Computed values

Mg2Ag3Ga [P2/m] by BEEF-vdW → density 6.50 g/cm^3, energy relative to competing phases 12 meV/atom, Fermi-level density of states 0.28 per eV per atom